Simulation summary

Cu2RuMgY4 (R-3m) by r²SCAN -> shear modulus 26.3 GPa, Young's modulus 70.0 GPa, Poisson ratio 0.33, density 5.72 g/cm³, hydrostatic bulk modulus 69.8 GPa, universal anisotropy index 0.23
LaNI (C2/m) by r2SCAN+rVV10 -> energy above hull 36 meV/atom, cohesive energy 5.07 eV/atom, density 5.85 g/cm³, formation energy with spin-orbit coupling -1.573 eV/atom
Cu4Hf3 (I4/mmm) by r²SCAN -> mean Bader basin volume (Hf) 16.0 Å³, mean Bader basin volume (Cu) 15.5 Å³
Al2GaTi3 (Cmmm) by r²SCAN -> resistivity times mean free path along worst axis 13.3 ×10⁻¹⁶ Ω m²
ZnBiBa2O6 (Fm-3m) by r²SCAN -> unscreened plasma energy of free electrons 2.35 eV, lowest plasmon 1.64 eV, width of clear window above plasmon 0.00 eV, sunlight absorbed by an opaque piece 74 %, daylight through a 10 nm film 84 %, mean interband ε2 from 800 to 2500 nm 4.7
Ag3CuMg4 (P4/mmm) by r²SCAN -> width of hyperbolic range 0.00 eV, mean interband ε2 from 800 to 2500 nm 13
Pt4BaGe4 (I4/m) by r²SCAN -> reflectance (450 nm) 50 %, reflectance (550 nm) 50 %, reflectance (633 nm) 46 %, reflectance (650 nm) 46 %
AgNa4TeO6 (C2/c) by r²SCAN -> nearest neighbours (Te–O) 1.89 Å, nearest neighbours (Ag–O) 2.17 Å, nearest neighbours (Na–O) 2.28 Å
CuBiSrOSe2 (P21/m) by r²SCAN -> electrons per atom (filled shells, O 2p) 5.1, band centre from the valence band top (filled shells, O 2p) -3.42 eV, electrons per atom (filled shells, Se 4p) 4.9, band centre from the valence band top (filled shells, Se 4p) -2.93 eV
MnCa2O4 (Cmce) by r2SCAN+U -> bulk modulus 155 GPa
Rh6Nb2B (Fm-3m) by r²SCAN -> permittivity at 633 nm (ε1) 32, permittivity at 633 nm (ε2) 37
Pd6HfCa (P4/mmm) by r²SCAN -> volume 16.4 Å³/atom
Ni5CrSb (P4/mmm) by r²SCAN -> field gradient Vzz (Cr) 1.04 ×10²¹ V/m², field gradient's asymmetry (Cr) 0.00, quadrupole coupling size (Cr) 3.76 MHz, highest NQR line (Cr) 1.88 MHz, field gradient Vzz (Sb) -9.33 ×10²¹ V/m², field gradient's asymmetry (Sb) 0.00
Al2AuCu3Zr2 (P3m1) by r²SCAN -> reflectance (450 nm) 51 %, reflectance (550 nm) 50 %, reflectance (633 nm) 50 %, reflectance (650 nm) 49 %
Sn2AgCuSr (I-4m2) by r²SCAN -> nearest neighbours (Ag–Sn) 2.70 Å, nearest neighbours (Cu–Sn) 2.70 Å, nearest neighbours (Sr–Sn) 3.57 Å
PdPtTe3 (R-3m) by r2SCAN+rVV10 -> bulk modulus 64 GPa
CaLa2Si2 (P4/mbm) by r²SCAN -> nearest neighbours (Si–Si) 2.42 Å, nearest neighbours (Ca–Si) 3.17 Å, nearest neighbours (La–Si) 3.24 Å
CoTi3V2(PO4)6 (P1) by r2SCAN+U -> other spins edge below the valence band top 0.83 eV, other spins edge above the conduction band bottom 0.14 eV
AlAu4Cu (Cmmm) by r²SCAN -> permittivity at 633 nm (ε1) -16, permittivity at 633 nm (ε2) 6.4
Sc6YLa (P-6m2) by r²SCAN -> calculated band gap 0.00 eV
La5Li5Si4N12 (P-4b2) by r²SCAN -> bulk over shear modulus 1.79, longitudinal sound speed 6.98 km/s, transverse sound speed 3.95 km/s, mean sound speed 4.40 km/s, Debye temperature 555 K, minimum lattice thermal conductivity 1.5 W/(m K)
UHSI (R3m) by r2SCAN+rVV10 -> formation energy -1.18 eV/atom
Ga2Pd7Y (I4/mmm) by r²SCAN -> states at the Fermi level 0.17 per eV per atom
Pt3SmB (P4mm) by r²SCAN -> bulk modulus 191 GPa